{"compound": "TaMoN2", "space_group": "P63/mmc", "method": "r2SCAN", "mass density [g/cm³]": 12.17, "average distance from each atom to its closest neighbor [Å]": 2.193, "unit-cell parameter a [Å]": 2.895, "unit-cell parameter c [Å]": 11.46, "⟨dNN⟩ (Ta site, 6-fold coordination) [Å]": 2.185}
{"compound": "AlMoRhRu", "space_group": "P4mm, no. 99", "method": "r2SCAN", "mass density [g/cm³]": 9.765, "average distance from each atom to its closest neighbor [Å]": 2.592, "unit-cell parameter a [Å]": 2.864, "unit-cell parameter c [Å]": 6.779, "⟨dNN⟩ (Mo site, 14-fold coordination) [Å]": 2.855}
{"compound": "B6Lu2Zr", "space_group": "R-3m, no. 166", "method": "PBEsol", "mass density [g/cm³]": 8.808, "average distance from each atom to its closest neighbor [Å]": 2.075, "unit-cell parameter a [Å]": 5.530, "unit-cell parameter c [Å]": 10.81, "avg. distance from Lu to its 12 NNs [Å]": 2.579, "avg. distance from Zr to its 12 NNs [Å]": 2.574}
{"compound": "GeMoW", "space_group": "I-4m2, no. 119", "method": "PBEsol", "mass density [g/cm³]": 11.72, "average distance from each atom to its closest neighbor [Å]": 2.547, "unit-cell parameter a [Å]": 5.032, "unit-cell parameter c [Å]": 7.886, "⟨dNN⟩ (Ge site, 6-fold coordination) [Å]": 2.639}
{"compound": "PtSiZr", "space_group": "F-43m, no. 216", "method": "PBEsol", "mass density [g/cm³]": 9.353, "average distance from each atom to its closest neighbor [Å]": 2.627, "unit-cell parameter a [Å]": 6.067, "⟨dNN⟩ (Zr site, 4-fold coordination) [Å]": 2.627}